DFT results

ωB97M-V//ωB97X-D3(BJ) run on gas-phase reaction Ga(CH3)3 + CH3CH2OH → Ga(CH3CH2O)(CH3)2 + CH4 finished: heat of reaction ΔH at 298 K = -89.1 kJ mol⁻¹, reaction Gibbs energy Δ_rG at 100 °C and 1 bar = -80.6 kJ mol⁻¹, reaction Gibbs energy Δ_rG at 200 °C and 1 bar = -78.0 kJ mol⁻¹, reaction Gibbs energy Δ_rG at 300 °C and 1 bar = -75.2 kJ mol⁻¹, reaction Gibbs energy Δ_rG at 400 °C and 1 bar = -72.3 kJ mol⁻¹